DFT results

Calculations on the bond-breaking step that turns adsorbed HfH(NH₂)Cl into adsorbed HfH(NH₂) plus chlorine adatom on Hf/N-terminated HfN(100) with rev-vdW-DF2 (remark: this method puts whole depositions too far uphill) yield an energy change of the surface reaction, each species adsorbed on its own of 0.41 eV.

Calculations on the ligand transfer F* + HCOOH → HCOO* + HF, which hands HCOO to a top In atom (originally bonded to 6 F) on InF3(01-12) (1.17 nm² cell) with r²SCAN+rVV10 (remark: not checked against measurements; the product has a lower form) yield a net reaction energy including product desorption, relative to the separated reactants of 0.06 eV and a desorption energy of the product molecule of 0.51 eV.

Calculations on the reaction SiH3Cl* → SiH2Cl* + H* on Si-terminated tetragonal MoSi2(112) precovered with 3.6 (Cp) per nm² (in-plane cell area 1.65 nm²) with rev-vdW-DF2 (remark: not checked against measurements; the search may have missed a lower arrangement of the layer) yield an energy change of the surface reaction, each species adsorbed on its own of 0.02 eV.

Calculations on the ligand transfer F* + CCl4 → Cl* + CFCl3, which hands Cl to a top Ga atom (originally bonded to 3 F and 2 O) on fluorinated beta-Ga₂O₃(010), 11.6 F/nm² (surface area of 1.37 nm² per cell) with RPBE//r²SCAN+rVV10 (remark: not checked against measurements; the ligand ends on another atom; the surface is metastable, as it has a lower form) yield an energy change from the most tightly bound state found to the separated products of -0.53 eV.

With rev-vdW-DF2, we obtain for CH₃CH₂I* → CH₃CHI* + H* on Ru(0001) with 1.3 2,3-dimethylbutadiene molecules per nm² preadsorbed (1.59 nm² cell, dmbd: 2,3-dimethylbutadiene) (remark: not checked against measurements) an energy change of the surface reaction, each species adsorbed on its own of 1.44 eV.

With r²SCAN on r²SCAN+rVV10 geometries, we obtain for the reaction Si-Si + HCl → Si-Cl + H-Si of one molecule with one Si-Si bond in H₁₂Si₁₀₈ model of a-Si:H with 10% H (at one reaction site screened for a low transition-state energy, with a 2.29 Å bond, first shell of attacked Si: 4 Si, of leaving Si: 4 Si at 62°, 111° and 138° from that bond) (remark: the same calculation in r2SCAN+rVV10 missed its lab check on reaction energies; a learned potential made the glass; other bonds change too; some cells of the glass have a lower form; the attacked bond doesn't fully break) an energy of the product minus that of the free molecule plus the empty glass of -0.62 eV.

Calculations on the reaction Zr(CH3)* + H* → Zr* + CH4* on Si-terminated ZrSi2(021) (axes c < a < b) with optB88-vdW//rev-vdW-DF2 (remark: this method puts whole depositions too far uphill) yield an energy change of the surface reaction, each species adsorbed on its own of 0.30 eV.

With r²SCAN+rVV10, we obtain for the reaction Zn-O + HF → Zn-F + H-O of one molecule with one Zn-O bond in amorphous ZnSnO3 (at one 1.99 Å bond picked as typical, with the attacked Zn bonded to 4 O, and the leaving O to 4 Zn at angles of 90°, 109° and 113° to the bond) (remark: this method missed its lab check on reaction energies; a learned potential made the glass; other bonds change too; the search is unsure in glasses with a metal; the molecule falls apart with no barrier) an energy of the product minus that of the free molecule plus the empty glass of -0.08 eV.

With PBE0-D3(BJ) on r²SCAN+rVV10 geometries, we obtain for the reaction Si-O + HBr → Si-Br + H-O of one molecule with one Si-O bond in amorphous silicon oxyfluoride (SiOF) whose F atomic fraction is 7% (represented by Si₃₆F₈O₆₈) (at one 1.59 Å bond picked as typical, with the attacked Si bonded to 1 F and 3 O, and the leaving O to 2 Si at an angle of 153° to the bond) (remark: the same calculation in r2SCAN+rVV10 missed its lab check on reaction energies; the glass is a bond-switching model; the attacked bond doesn't fully break) an energy of the product minus that of the free molecule plus the empty glass of 1.18 eV.

Calculations on the reaction B-O + H2S → B-SH + H-O of one molecule with one B-O bond in borophosphosilicate glass with three B and two P to 14 Si (modelled as Si28B6P4O75) (at one 1.35 Å bond picked as typical, with the attacked B bonded to 3 O, and the leaving O to 1 B and 1 Si at an angle of 142° to the bond) with PBE0-D3(BJ) on r²SCAN+rVV10 geometries (remark: the same calculation in r2SCAN+rVV10 missed its lab check on reaction energies; the glass is a bond-switching model) yield an energy of the product minus that of the free molecule plus the empty glass of 0.84 eV.

Calculations on the reaction PHC(CH3)3* → PH2* + CH2C(CH3)2(g) (β-hydride elimination; the group's β H atom goes to the P atom that bore the alkyl) at the two atoms of one dimer (Si-PHC(CH3)3 and Si-H) on Si(001)-(2×1) with all other surface sites capped by H (A = 2.36 nm² per surface cell) with RPBE//r²SCAN+rVV10 (remark: not checked against measurements) yield an energy of reaction to the separated products of 0.21 eV, a reaction energy to the adsorbed products, before desorption of 0.41 eV and a desorption energy E_des (gaseous product) of -0.20 eV.

With RPBE//rev-vdW-DF2, we obtain for the reaction Pt(CH3)2(cod)* → Pt(CH3)(cod)* + CH3* on Pt(111) (cod: 1,5-cyclooctadiene) (remark: this method puts whole depositions too far uphill) an energy change of the surface reaction, each species adsorbed on its own of -0.80 eV.